Simulation summary

Compound & Symmetry & System & Method & Remark & Activation energy for Al-vacancy-mediated diffusion at equilibrium under Sc-rich conditions, referenced to the most stable site [eV] & Equilibrium activation energy Q for diffusion via Al vacancies in the Al-rich limit, measured from its lowest-energy site [eV] \\
\hline
ScAl & Pm$\bar{3}$m, no. 221 & Be in solid solution, rich limits set by the pure elements or spontaneous vacancies, ignoring other compounds & r2SCAN & this method missed its lab check; this route is in doubt & 3.27 & 4.30 \\